According to r2SCAN, Cd1 In1 Li2 Rh1 (R-3m) (element: Rh) has an average screening contribution to the Rh 3d5/2 shift of 0.39 eV.